First-principles data

We ran RPBE//rev-vdW-DF2 on SiCl2CH3 adsorbate on Si-terminated RhSi(011) with the MnP structure (lattice axes b < a < c) (remark: the same calculation in rev-vdW-DF2 missed its lab check; some starts fell apart, so it may be short-lived) and found that its formation energy (against CH4(g), SiH4(g), HCl(g) and H2(g)) is -1.36 eV.
When Mo((CH3)3CN)(N(CH3)2) adsorbed on Mo(321) is calculated with RPBE//rev-vdW-DF2 (remark: the same calculation in rev-vdW-DF2 missed its lab check; a ligand is bound by another atom than usual), the formation energy (against Mo(s), CH4(g), NH3(g) and H2(g)) is 4.71 eV.
When SiIOC(CH3)(CHC(CH3)(O)) on a PtSi(011) surface with an outermost Si layer (Miller indices for b < a < c) is calculated with optB88-vdW//rev-vdW-DF2 (remark: the same calculation in rev-vdW-DF2 missed its lab check), the formation energy (against CH4(g), H2O(g), SiH4(g), HI(g) and H2(g)) is 1.26 eV.
We ran optB88-vdW//rev-vdW-DF2 on adsorbed SiOH on W(110) (remark: the same calculation in rev-vdW-DF2 missed its lab check) and found that its formation energy (against H2O(g), SiH4(g) and H2(g)) is -2.35 eV.
We ran HISS on N on O's site in amorphous In-Ga-Zn oxide (In:Ga:Zn = 1:3:2) (at an O site originally bonded to Ga at 1.87 Å, In at 2.07 Å, In at 2.07 Å, Fermi level at the conduction band minimum, against ½N2 and ½O2) (remark: a learned potential made the glass; not checked against measurements, and a related check on crystals missed; a single hole may be bound too weakly; one site in one model) and found that its formation energy (charge 0) is 4.69 eV.
When the O-site N dopant in amorphous InGaZnO (In/Ga/Zn = 3/2/1) (O position with first-shell In at 2.08, 2.13, 2.27 Å in the undefected host, EF at the CB minimum, (1/2)N2 and (1/2)O2 as energy references) is calculated with DFT (r2SCAN) (remark: a learned potential made the glass; not checked against measurements, and a related check on crystals missed; one site in one model), the formation energy (charge +1) is 5.12 eV and the formation energy (charge -1) is 3.81 eV.
When a vacant Si site near the SiO2/4H-SiC interface, SiO2 on both polar faces (3.2 Å into the 4H-SiC from interface 1, the Si face, (0001), of 4H-SiC against SiO2, at a site bonded to 4 C, Fermi level at the VBM of 4H-SiC, against Si) is calculated with hybrid DFT (HSE06) (remark: one site in one model; the defect moves or rebonds away from this site; not checked against measurements), the formation energy (charge +2) is 4.45 eV, the formation energy (charge +1) is 5.60 eV and the formation energy (charge 0) is 7.90 eV.
We ran rev-vdW-DF2 on CHCCHCHCC adspecies on the Si-terminated (011) surface of IrSi (cell axes b < a < c) (remark: this method missed its lab check) and found that its formation energy (against CH4(g) and H2(g)) is 8.58 eV.
When Al/Ir-terminated IrAl(110) with adsorbed CH2CHCH is calculated with rev-vdW-DF2 (remark: this method missed its lab check), the formation energy (against CH4(g) and H2(g)) is 2.80 eV.
When chain-C6 adsorbed on Si-terminated Mo3Si(110) (chain-C6: a chain of bare carbon atoms) is calculated with r2SCAN+rVV10//rev-vdW-DF2 (remark: the same calculation in rev-vdW-DF2 missed its lab check), the formation energy (against CH4(g) and H2(g)) is 11.51 eV.
When interstitial H in amorphous In-Ga-Zn-O with an In:Ga:Zn atomic ratio of 10:1:1 (site-averaged, EF at the CBM, relative to ½H2) is calculated with DFT (r2SCAN) (remark: a learned potential made the glass; not checked against measurements; some of its traps are shallow in r2SCAN, and may ionise in a larger cell), the formation energy (charge -1) is 1.12 eV.
When OSiO adsorbed on Al-terminated Al3Ti(110) is calculated with RPBE//rev-vdW-DF2 (remark: the same calculation in rev-vdW-DF2 missed its lab check; the surface itself rearranges), the formation energy (against H2O(g), SiH4(g) and H2(g)) is -1.87 eV.
When CHCHCHCHCCHC adsorbed on Rh(111) is calculated with optB88-vdW//rev-vdW-DF2 (remark: the same calculation in rev-vdW-DF2 missed its lab check), the formation energy (against CH4(g) and H2(g)) is 6.56 eV.
When Ta((CH3)3CN)(NH2) adsorbed on N-terminated ε-TaN(10-11) is calculated with optB88-vdW//rev-vdW-DF2 (remark: the same calculation in rev-vdW-DF2 missed its lab check), the formation energy (against Ta(s), CH4(g), NH3(g) and H2(g)) is -0.53 eV.
We ran RPBE//rev-vdW-DF2 on N/Ti-terminated TiN(100) with adsorbed Ti(NH)F2 (remark: the same calculation in rev-vdW-DF2 missed its lab check) and found that its formation energy (against Ti(s), HF(g), NH3(g) and H2(g)) is -3.94 eV.
We ran hybrid DFT (HSE06) on interstitial H in amorphous In-Ga-Zn-O with an In:Ga:Zn atomic ratio of 2:2:1 (site-averaged, EF at the CBM, relative to ½H2) (remark: a learned potential made the glass; not checked against measurements) and found that its formation energy (charge +1) is -0.71 eV and its formation energy (charge -1, counting only the hydride at -1) is 1.18 eV.